DFT results

r2SCAN gives monoclinic PtNiCo$_4$ (C2, #5) a net magnetization of 1.40 μB/atom.

r2SCAN gives tetragonal NbZnBiO$_6$ (P$\bar{4}$2$_1$m, #113) a net magnetization of 0.00 μB/atom.

r2SCAN+rVV10 predicts that GaB3As4 (I-42m) has a net magnetization of 0.00 μB/atom.

r2SCAN predicts that tetragonal Ni$_5$Co$_4$ (I4/mmm, #139) has a net magnetization of 1.21 μB/atom.

r2SCAN gives tetragonal TiFeSr$_2$O$_6$ (I4/m, #87) a net magnetization of 0.00 μB/atom.

r2SCAN gives tetragonal Al$_3$Ru$_2$ (I4/mmm, #139) a net magnetization of 0.00 μB/atom.

r2SCAN+rVV10 predicts that LiLa6Cu5Bi8 (I-4) has a net magnetization of 0.00 μB/atom.

r2SCAN predicts that Ni3Si2 (Pmma) has a net magnetization of 0.00 μB/atom.

PBEsol predicts that orthorhombic Zn$_3$ReHf$_4$ (Pmmm, #47) has a net magnetization of 0.00 μB/atom.

HSEsol predicts that triclinic Nb$_8$Ba$_8$K$_8$TeS$_{31}$ (P1, #1) has a net magnetization of 0.00 μB/atom.

r2SCAN gives Zr2Ta2In2C3 (P-3m1) a net magnetization of 0.00 μB/atom.

r2SCAN predicts that monoclinic Na$_7$EuBe$_8$GeO$_{32}$As$_7$ (C2, #5) (remark: the magnetic order is undecided) has a net magnetization of 0.12 μB/atom.

r2SCAN+rVV10 predicts that AgIn5Se8 (Pmma) has a net magnetization of 0.00 μB/atom.

r2SCAN gives K5Ba3Bi4Hf4O24 (P-43m) a net magnetization of 0.00 μB/atom.

r2SCAN predicts that orthorhombic GaScBa$_2$Se$_5$ (Cmc2$_1$, #36) has a net magnetization of 0.00 μB/atom.

r2SCAN+rVV10 predicts that tetragonal Cu$_2$AgSbSe$_4$ (I$\bar{4}$2m, #121) has a net magnetization of 0.00 μB/atom.

r2SCAN+rVV10 gives BaSn2TeSe2 (P-3m1) a net magnetization of 0.00 μB/atom.

HSE06 predicts that orthorhombic Be$_3$SeS$_2$ (Pmc2$_1$, #26) has a net magnetization of 0.00 μB/atom.

r2SCAN+rVV10 predicts that orthorhombic BeBa$_2$Sb$_2$ (Ibam, #72) has a net magnetization of 0.00 μB/atom.

r2SCAN gives hexagonal Hf$_3$CsN$_4$ (P$\bar{6}$m2, #187) (remark: the magnetic order is undecided) a net magnetization of 0.10 μB/atom.

r2SCAN+U+rVV10 gives triclinic Mn$_2$Si$_4$O$_{11}$ (P$\bar{1}$, #2) a net magnetization of 0.00 μB/atom.

revTPSS gives rhombohedral CuPdY$_3$ (R3, #146) a net magnetization of 0.00 μB/atom.

r2SCAN+rVV10 predicts that rhombohedral Al$_7$Zn$_2$Na$_2$P$_9$ (R3m, #160) has a net magnetization of 0.00 μB/atom.

r2SCAN+rVV10 predicts that tetragonal SnCd$_6$Hg$_3$Li$_2$Te$_4$Se$_8$ (P$\bar{4}$, #81) has a net magnetization of 0.00 μB/atom.